Task: estimate the DFT (r2SCAN) result for an O atom (bonded to 1 In, 1 Ga and 1 Zn; 2.79 Å from the defect) at an O vacancy holding one H (charge +1; as H on metal; the missing O was bonded to 2 In and 1 Ga; nearest metals Ga at 1.8 Å, In at 2.3 Å, In at 2.7 Å, Zn at 3.2 Å and In at 3.5 Å) in a-InGaZnO₄ (low density, 4.75 g/cc) (remark: not checked against measurements; a learned potential made the glass; without the cell's charged background, about 0.2 eV higher per unit of positive charge; with the core hole its sign may differ).
Answer: initial-state O 1s core-level binding energy shift relative to the O average in the defect-free film 0.76 eV and initial-state ΔBE(O 1s) vs. the same atom without the defect 0.25 eV